Computed values

Crystal; Functional; Remark; Result
1L PdSe₂/Ir(111) interface; r2SCAN+rVV10 with HSE06 band edges; "the sheet didn't stay whole; this method failed a lab check: a barrier's change between two contacts, against spectra"; "Schottky barrier Φ_n 1.08 eV; Schottky barrier Φ_p 1.16 eV"
fcc Ag(111) on an orthorhombic Ca₂Ge(100) substrate; r2SCAN+rVV10 with HSE06 band edges; this method failed a lab check: a barrier's change between two metals on one substrate; "Schottky barrier Φ_n 0.472 eV; Schottky barrier Φ_p 0.223 eV"
Fm-3m Al(100) on I41/a NbO2(101), fit 2; r2SCAN+rVV10 with HSE06 band edges; this method failed a lab check: a barrier's change between two metals on one substrate; "Schottky barrier Φ_n 0.428 eV; Schottky barrier Φ_p 1.09 eV"
Fe(110) on ZrO2(101) (tetragonal zirconia structure); r2SCAN+rVV10 with HSE06 band edges; -; Schottky barrier Φ_n 1.72 eV